| crystal | case | method | E(ε) − E(0) [meV/atom] | mean in-plane stress (negative in compression) [GPa] |
|---|---|---|---|---|
| C54 TiSi₂ | (010) in-plane biaxial strain of -0.8% | PET-MAD-S 1.6 (machine-learned potential) | 2.261 | -3.383 |